Simulation summary

At the RPBE on r2SCAN geometries level, the hafnium recoil atom in hafnium oxide (monoclinic baddeleyite structure, axes a < b < c, β = 99°, bonded to 7 O, 192-atom cell at 0 K, kicked along [1 0.27 -0.19], 39° from pointing at a bonded neighbour, on a line that passes 0.9 Å from the O atom 4.3 Å ahead, one trajectory after a recoil of 11.9 eV) (remark: not checked against measurements) shows a total formation energy of the relaxed residual defects of 2.86 eV.

At the PBEsol on r2SCAN geometries level, the nitrogen recoil atom in silicon nitride (β-Si3N4 structure, on a threefold axis, bonded to 3 Si, 182-atom cell at 0 K, kicked along [-0.73 0.22 0.51 1], 40° from pointing at a bonded neighbour, on a line that passes 0.4 Å from the Si atom 4.3 Å ahead, one trajectory after a recoil of 15.7 eV) (remark: not checked against measurements) shows a total formation energy of the relaxed residual defects of 5.68 eV.

According to r2SCAN molecular dynamics, a recoiling Al atom in Al2O3 (corundum structure, bonded to 6 O, 190-atom cell at 0 K, kicked along [1 -0.1 -0.9 0.02], 42° from pointing at a bonded neighbour, on a line that passes 0.5 Å from the Al atom 2.8 Å ahead) (remark: not checked against measurements) has a stored defect energy after relaxation (88.7 eV PKA) of 7.36 eV.

At the HSE06 on r2SCAN geometries level, the aluminum recoil atom in aluminum nitride in P6_3mc (wurtzite structure, bonded to 4 N, 192-atom cell at 0 K, kicked along [0.78 0.11 -0.89 -1], 52° from pointing at a bonded neighbour, on a line that passes 1.0 Å from the Al atom 4.2 Å ahead, one trajectory after a recoil of 42.8 eV) (remark: not checked against measurements) shows a total formation energy of the relaxed residual defects of 11.34 eV.

According to r2SCAN molecular dynamics, a recoiling Mg atom in MgO in Fm-3m (bonded to 6 O, 184-atom cell at 0 K, kicked along [-0.03 0.87 1], 41° from pointing at a bonded neighbour, on a line that passes 0.2 Å from the Mg atom 3.0 Å ahead) (remark: not checked against measurements) has a stored defect energy after relaxation (42.8 eV PKA) of 9.90 eV.

According to HSE06 on r2SCAN geometries, a recoiling Si atom in SiC in P63mc (4H polytype, on one of the polytype's inequivalent sites, bonded to 4 C, 192-atom cell at 0 K, kicked along [0 1 -1 0.21], 68° from pointing at a bonded neighbour, on a line that passes 1.7 Å from the Si atom 2.6 Å ahead, one trajectory after a recoil of 24.8 eV) (remark: not checked against measurements) has a total formation energy of the relaxed residual defects of 14.52 eV.